{"formula": "MgZnO2 (Pmc21) with Ge on 3.12% of the Mg sites (6.6×10²⁰ cm⁻³)", "case": "ordered alloy, periodic array of neutral dopants, at the undoped r2SCAN lattice, no spin-orbit coupling", "xc": "TASK on r²SCAN geometries", "remark": "not checked against measurements", "calculated mean energy of the lowest impurity band in the gap above the valence band edge [eV]": 0.28, "calculated onset of the lowest impurity band in the gap relative to E_VBM [eV]": 0.19, "calculated top of the lowest impurity band in the gap above the valence band edge [eV]": 0.38, "lowest gap impurity band occupation [%]": 100, "germanium share of the lowest impurity-derived band in the band gap [%]": 0.0, "Ge-neighbor share of the lowest in-gap impurity band [%]": 23}